{"formula": "Au(111) on B-ended NbB2(0001) (aluminium diboride structure)", "xc": "r2SCAN+rVV10", "contact angle (CA) [°]": 35}
{"formula": "Bi(0001) on YOF(0001)", "xc": "r2SCAN+rVV10", "remark": "this method failed a lab check: a work of adhesion's change between two substrates", "contact angle (CA) [°]": 85}
{"formula": "NiAl(110) on TaN-terminated Ta₂N(1̄21̄1)", "xc": "r2SCAN+rVV10", "contact angle (CA) [°]": 47}
{"formula": "Ti(0001) on TaSi₂(112̄1)", "xc": "r2SCAN+rVV10", "remark": "this method failed its lab check", "contact angle (CA) [°]": 12}
{"formula": "Cr(110) on CoSi₂(110)", "xc": "r2SCAN+rVV10", "remark": "this method failed its lab check", "contact angle (CA) [°]": 63}
{"formula": "In(101) on CdF2(110) (fluorite structure)", "xc": "r2SCAN+rVV10", "remark": "this method failed a lab check: a work of adhesion's change between two substrates", "contact angle (CA) [°]": 53}
{"formula": "Zr(0001) on β-silicon nitride-structured Si₃N₄(101̄0)", "xc": "r2SCAN+rVV10", "remark": "this method failed its lab check", "contact angle (CA) [°]": 29}
{"formula": "Cd(0001) on HfSiO₄(101)", "xc": "r2SCAN+rVV10", "remark": "this method failed a lab check: a work of adhesion's change between two substrates", "contact angle (CA) [°]": 57}
{"formula": "Al(111) on B-terminated ReB₂(0001)", "xc": "r2SCAN+rVV10", "remark": "the work of adhesion missed its lab check", "contact angle (CA) [°]": 32}
{"formula": "Tl(0001) on ZnO(10−10) (wurtzite structure)", "xc": "r2SCAN+rVV10", "remark": "this method failed a lab check: a work of adhesion's change between two substrates", "contact angle (CA) [°]": 53}